First-principles data

With DFT-r2SCAN, we obtain for Si at the Σ17 (410)[001] symmetric tilt grain boundary in fcc Cu (1.26 solute atoms/nm²) (remark: this method missed its lab check) a segregation energy at the most stable site, relative to the most stable site in bulk Cu (negative = bound) of -0.33 eV. With DFT-HSE06, we obtain for the As-O pair (AsSi–OC) in 4H-SiC (4H polytype, charge +2, spin 1/2, on the hexagonal site of C and the quasi-cubic site of Si, about Cs symmetry, nucleus: Si with 4 C at 1.87 to 1.89 Å, 2.98 Å from the atom with the most spin) an atomic spin population (Voronoi partitioning) of 0.023 electrons, a s-orbital spin population in the atom's PAW sphere of 0.002 electrons, a PAW-sphere p spin population of the atom of 0.007 electrons and a d-projected spin magnetization within the atom's PAW sphere of 0.006 electrons. With harmonic transition-state theory on RPBE//rev-vdW-DF2, we obtain for the reaction Ru(Me-amd)2(CO)2* → Ru(Me-amd)2(CO)* + CO* on Ru(0001) (Me-amd: N,N'-dimethylacetamidinate) a decadic logarithm of the forward rate coefficient in s⁻¹ at 200 °C of 7.7, a decadic logarithm of the forward rate coefficient in s⁻¹ at 300 °C of 8.5, a decadic logarithm of the forward rate coefficient in s⁻¹ at 400 °C of 9.1, a lg(k_rev/s⁻¹) at 300 °C, site-normalised, unit coverages of 1.8 and a log10 of the probability of reaction per surface impingement from the gas at 300 °C of -13.8. Calculations on the reaction CH* → C* + H* on Mo/Si-terminated tetragonal MoSi2(110) with harmonic transition-state theory on r2SCAN+rVV10//rev-vdW-DF2 (remark: the same calculation in rev-vdW-DF2 missed its lab check on barriers) yield a decadic logarithm of the forward rate coefficient in s⁻¹ at 200 °C of -4.5, a decadic logarithm of the forward rate coefficient in s⁻¹ at 300 °C of -1.3, a decadic logarithm of the forward rate coefficient in s⁻¹ at 400 °C of 0.9 and a lg(k_rev/s⁻¹) at 300 °C, site-normalised, unit coverages of 5.5. With RPBE//rev-vdW-DF2, we obtain for Al(N(CH3)2)2(CH3O) adsorbed on Al-terminated Al3Ta(110) (remark: the same calculation in rev-vdW-DF2 missed its lab check) an energy of adsorption (negative = exothermic) of -1.71 eV and a formation energy referenced to solid Al and gas-phase CH4, NH3, H2O and H2 of 3.27 eV. Calculations on an O atom (bonded to 1 In and 3 Zn; 3.47 Å from the defect) at an O vacancy holding one H (charge -1; as H on metal; the missing O was bonded to 1 In and 3 Zn; nearest metals Ga at 1.5 Å, In at 1.8 Å, Zn at 2.5 Å, Zn at 2.6 Å and Zn at 3.3 Å) in amorphous In-Ga-Zn oxide (In:Ga:Zn = 1:1:4) with LAK on r2SCAN geometries (remark: such values missed their lab check; a learned potential made the glass; metals trap two of the electrons, and in HSE06 such forms are almost never as stable as charge +1) yield a ¹⁷O NMR quadrupolar coupling parameter C_Q of -1.67 MHz. Calculations on the C-Mg pair (CO–MgHf) in monoclinic HfO2 (space group P21/c) (charge state -2, 3-fold coordinated O site, C1 symmetry) with DFT-r2SCAN yield a C-O bond distance at the defect site of 1.588 Å and a net μ_spin of 0 Bohr magnetons. With B2GP-PLYP-D3(BJ)//ωB97X-D3(BJ), we obtain for gaseous W(N2) (name: (dinitrogen)tungsten) (remark: a ground state's spin is unsure) an electronic energy at spin multiplicity 7 referenced to multiplicity 5 of 0.21 eV.